First-principles data

When a surface Ir atom (bonded to 9 Ir, and to F of the adsorbate; level with the adsorbate-free surface's top heavy atom; one of 2 alike) beside reacted NF3 (split into FN (on Ir) and 2 × F (on Ir)) on bare Ir(111) (coverage 0.98 per nm²) is calculated with r2SCAN+rVV10 (remark: other products may be lower), the d_min(Ir–Ir) is 2.67 angstrom, the longest Ir–Ir bond length is 2.76 angstrom and the distance from surface Ir to the bonded F atom of the adsorbate is 1.95 angstrom.